DFT results

formula; symmetry; case; theory; remark; result
cristobalite-type GeO2; P4_12_12, No. 92; -1.6% uniaxial strain parallel to [110]; GGA-PBEsol; -; "E_strain 0.347 meV/atom; uniaxial stress (+ tensile, − compressive) -0.466 GPa"
Cl1 N1 O1; Pnma, No. 62; under 1 GPa pressure; HSE06+D3; -; "cell length a 5.062 Å; unit cell dimension b 3.555 Å; c-axis length 11.81 Å; density ρ 2.046 g/cm^3; mean distance to the closest neighbouring atom 1.552 Å; minimum first-shell coordination distance d_min of O 1.113 Å"
Al1 Ga1 In1 Sb3; I4mm, No. 107; -; PET-MAD-S 1.6 (machine-learned potential); -; ΔHf 0.0 eV atom⁻¹
Fe1 Pd4 Sc5; P4/mmm, No. 123; -; r2SCAN+rVV10; -; volume 17 Å3/atom
Ga2 Mg1 S2 Se2; C2, No. 5; constrained to the MgAl2Se2S2 lattice; mTASK; -; effective mass of electrons 0.27 m_e
Ca2MgAu4Ga3; P-4m2; -; BLYP; doubtful: it includes the strain energy of another functional's geometry; ΔHf -0.6 eV atom⁻¹
B2 PdAl; Pm-3m; -0.8% biaxial strain in the (001) plane; MS-PBEl; doubtful: the k-mesh, or the interpolation on it, may be too coarse; "E_strain 0.160 meV/atom; mean in-plane stress σ∥ (positive = tensile) -0.709 GPa"
C1 Ge2 Si2; Imm2, No. 44; -; WC; doubtful: it includes the strain energy of another functional's geometry; ΔHf 0.4 eV atom⁻¹